Computed values

Within rev-vdW-DF2, O_i (q = 0) in BN (P-6m2, hexagonal) (supercell of 36 atoms, under nitrogen-rich conditions) is found to have an E_f of 1.50 eV.
Ga_i (q = 0) in GaAlP2 (P3m1, trigonal) (supercell size: 36 atoms, reference: pure elements) was studied in vdW-DF-C09 (remark: doubtful: it includes the strain energy of another functional's geometry), where its E_f equals 2.80 eV.
V_La (q = 0) in La2Ti2O7 pyrochlore (supercell size: 44 atoms, reference: pure elements) was studied in PBEsol, where its E_f equals 12.33 eV.
Within PBEsol, Ge_Si (q = 0) (site 1 of 5) in Ge3Si5 (Cm, monoclinic) (supercell of 32 atoms, under silicon-rich conditions) is found to have an E_f of -0.02 eV.